First-principles data

V2Fe (space group I4/mmm)
functional: LDA (VWN)
N(E) within ~0.4 eV of EF: 1.146 states/eV per atom
spin polarization P close to the Fermi level: 8.26 %
largest local spin magnetic moment μ_spin: 0.232 μ_B

Sc2Hf4AsP (space group Amm2, #38), 1 + 1 superlattice
functional: SevenNet-l3i5 (machine-learned potential)
volume: 20.2 Å3/atom